Simulation summary

formula & space group & system & functional & remark & result \\
\hline
monoclinic CdHg₂SSe₂ & Cm & substitutional Te impurity at the S site (Te_S), site fraction 1/6 & r2SCAN+D4 & doubtful: it includes the strain energy of another functional's geometry & ΔE_sub 0.57 eV \\
cubic RuNi₇ & Fm-3m & substitutional Pt impurity at the Ru site (Pt_Ru), site fraction 1/4 & DFT-PBEsol & - & ΔE_sub -0.92 eV \\
tetragonal CsRbBr2F2 & I4mm & K atom occupying a Rb lattice site, 1 in every 5 substituted & DFT-r2SCAN & - & calculated width of the largest electronic gap close to EF 2.688 eV; calculated ε(lowest unoccupied) − ε(highest occupied) 2.688 eV \\
KLi2LuSb2 & P-3m1 & (11-20) surface, 4.6 Å film & DFT-r2SCAN & - & VBM depth below vacuum 3.77 eV \\
tetragonal Ti₄ZnAl₁₁ & P4mm & substitutional Cd impurity at the Al site (Cd_Al) (site 4 of 7), 4.55% Cd doping & DFT-PBEsol & - & electronic density of states near the Fermi level (within about 0.4 eV) 0.402 states/eV per atom \\
monoclinic MgMn₂Cl₆ & C2/m & neutral missing Mg atom (V_Mg), vs. pure elements, 36 atoms/cell & BEEF-vdW & not the ground state; doubtful: it includes the strain energy of another functional's geometry & energy of formation 5.08 eV \\
1T-silicon ditelluride & - & substitutional Br impurity at the Te site (Br_Te), site fraction 1/18 & optPBE-vdW & - & ΔE_sub -1.22 eV \\
Ca2Ir2GaSi & P4mm & - & DFT-HSE06 & - & electronic density of states near the Fermi level (within about 0.4 eV) 0.328 states/eV per atom \\
CaCu₂Al & - & (11-20) surface slab, thickness of about 10 Å, with substitution of the outermost Al by Si & DFT-r2SCAN & - & electronic density of states near the Fermi level (within about 0.2 eV) 0.416 states/eV per atom \\
Cu2ZnSnO4 & Pmm2 & In substituting for Cu (site 1 of 2), 1 in 8 & r2SCAN+D3(BJ) & - & spin polarization near the Fermi level -24.11 %; total spin moment ms of the cell 2.21 Bohr magnetons; maximum atom-resolved spin moment 0.606 Bohr magnetons \\
MgBe2Se3 & Cc & (010) surface, 17.3 Å film & TASK & - & VBM depth below vacuum 6.14 eV \\
cubic Ag₃Te & Pm-3m & - & PET-MAD-S 1.6 (machine-learned potential) & - & enthalpy of formation 0.02 eV per atom \\
orthorhombic Sr₂HfPt₄Ge₃ & C222 & substitutional Co impurity at the Pt site (Co_Pt) (site 1 of 3), site fraction 1/12 & DFT-r2SCAN & - & ΔE_sub 0.87 eV \\
Zr5Ti3N8 & P4/mmm & Nb substituting for Zr (site 3 of 3), 10% Nb & DFT-PBEsol & - & electronic density of states near the Fermi level (within about 0.4 eV) 0.394 states/eV per atom \\
trigonal HfSi₂C₃ & P3m1 & substitutional B impurity at the Si site (B_Si) (site 3 of 4), site fraction 1/16 & DFT-r2SCAN & - & unit-cell parameter a 3.213 Å; lattice parameter c 16.11 Å; ⟨d⟩ from the doped site to its 4 NNs 1.838 Å; volumetric strain based on volume per atom -0.988 % \\
CaScPt2Al & I-4m2 & - & DFT-r2SCAN & - & electronic density of states near the Fermi level (within about 0.4 eV) 0.528 states/eV per atom \\
rhombohedral Hf₂TiTe₆ & R-3 & 2D sheet, number of layers: 1 & rVV10 & doubtful & electron work function 4.89 eV \\
Ca2GaGeAs & P21/m & (010) surface, 4.1 Å film & DFT-r2SCAN & - & surface energy σ 0.68 J m-2 \\
tetragonal KNaLaNbO₅ & P4/nmm & (100) surface plane, slab thickness = 11.5 Å & r2SCAN+rVV10 & - & conduction band minimum below the vacuum level 1.28 eV \\
hexagonal Sc₃NiAl₃Si₂ & P-62m & (10-10) surface plane, slab thickness = 11.3 Å & HISS & - & calculated bandgap energy 0.00 eV \\
monoclinic HfSnS₂Te₂ & P2/m & - & PET-OMat-S (machine-learned potential) & doubtful: it includes the strain energy of another functional's geometry & enthalpy of formation -0.63 eV per atom \\
cubic TaMn₂Al & Fm-3m & - & DFT-PBEsol & - & electronic density of states near the Fermi level (within about 0.4 eV) 0.775 states/eV per atom; spin polarization near the Fermi level -72.69 %; maximum atom-resolved spin moment 1.130 Bohr magnetons; E_MCA (positive: easy axis, negative: easy plane) 0.000 meV atom⁻¹; uniaxial magnetocrystalline anisotropy constant Ku (positive for easy axis) 0.000 MJ/m³; orbital magnetic moment of the most magnetic element 0.021 Bohr magnetons \\
cubic Mn₂IrSi & F-43m & (110) surface plane, slab thickness = 6.1 Å & DFT-PBEsol & doubtful & electron work function 4.74 eV \\
orthorhombic NbMo₁₁Al₄ & Amm2 & substitutional Ga impurity at the Al site (Ga_Al) (next to 11 Mo and 1 Nb), site fraction 1/8 & r2SCAN+rVV10 & - & ΔE_sub 0.17 eV \\